Calculated properties

We ran r2SCAN+rVV10 on the InSbS4 (010) surface (P2/m) and found that its surface energy γ is 0.40 J m⁻².
We ran r2SCAN+rVV10 on the YZr2N3 (001) surface (I4/mmm) and found that its surface energy γ is 1.60 J m⁻².
We ran r2SCAN+rVV10 on the AuSc3O6 (110) surface (P-1) and found that its surface energy γ is 1.06 J m⁻².
We ran DFT (r2SCAN) on the ZrCdZn2 (001) surface (P4/mmm) and found that its surface energy γ is 1.39 J m⁻².